Q: What does rev-vdW-DF2 give for the band of the symmetric Si-C stretch of CH3 bonded to Si (mixed with the motion of the slab's own bonds; symmetric Si-O stretch of O bonded to two Si; one mode per cell) at the reacting site after the step O-H* + SiMe3(NMe2) → O-SiMe3* + HNMe2 on dried amorphous SiO2, with strained, exposed Si and 1.4 free OH per nm² (1.5 nm² cell) (remark: not checked against measurements; one small patch, and a learned potential made the glass; the product may have lower forms; less sure, as it couples to atoms that were held)?
A: The infrared intensity (per cell, field normal to the surface) is 0.0 km/mol.

Q: What does harmonic transition-state theory on RPBE//rev-vdW-DF2 give for the reaction Ru(CH3)Cp(CO)2* → RuCp(CO)2* + CH3* on Ru(0001) precovered with 1.9 (Cp) per nm² (1.59 nm² cell) (remark: may be too fast, as any rise to the separated fragments isn't counted; the reactant is unbound in this method, so this means little)?
A: The log10 of the forward rate constant in s⁻¹ (200 °C) is 6.9, the log10 of the forward rate constant in s⁻¹ (300 °C) is 7.9 and the log10 of the forward rate constant in s⁻¹ (400 °C) is 8.7.

Task: estimate the HSE06 result for Au$_{Al}$ in corundum (Al$_{2}$O$_{3}$) (charge 0, spin 1, about C3 symmetry, nucleus: Au with 6 O at 2.06 to 2.16 Å, part of the defect and with the most spin) (remark: transition-metal guests' couplings missed their lab check; the orbital term is left out, and may be large).
Answer: principal ¹⁹⁷Au hyperfine value (smallest in size) -147 MHz, principal ¹⁹⁷Au hyperfine value (middle in size) -147 MHz, principal ¹⁹⁷Au hyperfine value (largest in size) -152 MHz and core-polarization part of the isotropic ¹⁹⁷Au hyperfine coupling -88.8 MHz

Q: What does HSE06 ΔSCF on r2SCAN geometries give for the O atom (of those within 4 Å) whose 1s level changes most at an O vacancy holding two H (charge 0) in non-crystalline In–Ga–Zn oxide with [In]:[Ga]:[Zn] = 2:1:1 (remark: not checked against measurements; a learned potential made the glass; some sites include a lasting rearrangement of the glass)?
A: The core-level O 1s binding-energy shift (relative to its element's mean in the defect-free film, mean over 8 sites) is 0.03 eV, the core-level O 1s binding-energy shift (relative to its element's mean in the defect-free film, lowest of 8 sites) is -0.50 eV, the core-level O 1s binding-energy shift (relative to its element's mean in the defect-free film, highest of 8 sites) is 0.67 eV and the scatter (1σ) of the core-level O 1s binding-energy shift (over 8 sites) is 0.38 eV.

Q: What does r2SCAN ΔSCF on r2SCAN+rVV10 geometries give for an F atom (bonded to Mo; F-Mo 1.84 Å) of intact adsorbed MoF6 on clean m-HfO$_{2}$(001) (adsorbed at an areal density of 0.95/nm²) (remark: not checked against measurements; the surface is metastable, as it has a lower form; partly dissociated, with a bond stretched by over 18%; at best metastable, as a reacted form is lower; a bond of the surface opens; less sure, as electrons probably drifted into a level that the hole pulls down)?
A: The core-level F 1s binding-energy shift (relative to F bonded to Mo in gaseous MoF6) is -2.56 eV and the final-state (screening) part of the F 1s shift (relative to F bonded to Mo in gaseous MoF6) is -1.49 eV.

Task: estimate the r²SCAN result for an In atom (bonded to 6 O at 2.12 to 2.25 Å) (the higher in coupling of 2 such) in non-crystalline In–Ga–Zn oxide with [In]:[Ga]:[Zn] = 3:1:1 (sample 7, generated by quenching, no defect introduced) (remark: such values missed their lab check, which had only other elements; a learned potential made the glass).
Answer: quadrupole coupling C_Q of ¹¹⁵In 116 MHz and field-gradient asymmetry η 0.87

Q: What does rev-vdW-DF2 give for the PtSSe-on-PtS$_{2}$ bilayer with the PtSSe layer ordered S-Pt-Se upward, in the intermediate stacking midway between AbC AcB and AbC BaC (stacking written from the bottom layer up, anion sites capitalized, lattice mismatch fully accommodated by strain) (remark: not checked against measurements)?
A: The electrostatic potential step (vacuum above minus below) is 690.0 mV.

Task: estimate the HSE06 result for the Mg$_{Al}$–Zr$_{Al}$ center in 2H-AlN (charge +1, spin 1/2, about Cs symmetry, nucleus: Al with 4 N at 1.89 to 1.90 Å, 2.85 Å from the atom with the most spin) (remark: rough, as it's sensitive to the k-mesh; the isotropic part lacks core polarization).
Answer: isotropic ²⁷Al hyperfine coupling a 9.00 MHz and axial ²⁷Al hyperfine coupling b (A∥ = a + 2b) 0.44 MHz